DFT results

compound & system & functional & remark & result \\
\hline
2 QL α-In$_{2}$Se$_{3}$ film (octahedral sides out, tetrahedral sides in) sheared from AcBbA BcCaB to AcBbA CaAbC stacking order & with -1% biaxial strain applied, stacking notation starts at the bottom, capitals mark anions & optB86b-vdW & not checked against measurements; a layer's own planes slip at some shifts, so it may keep its form only by symmetry; sensitive to the choice of valence shells & interlayer binding energy 18.85 meV/Å²; peak interlayer shear stress 305 MPa \\
a 5-layer stack of BN in Ab Bc Ca Bc Cb stacking & sites lettered from the bottom, anions in capitals & r2SCAN+rVV10 & not checked against measurements & interlayer binding energy (per interface) 21.49 meV/Å²; electrostatic potential step (vacuum above minus below) 119.4 mV; out-of-plane 2D polarization (positive upward) 1.057 pC/m \\
7-layer-thick WSe$_{2}$ film stacked AbA-BcB-CaC-AbA-BcB-CaC-AbA & site order: bottom to top, uppercase = anion & r2SCAN+rVV10 & not checked against measurements & interlayer binding energy (per interface) 21.97 meV/Å² \\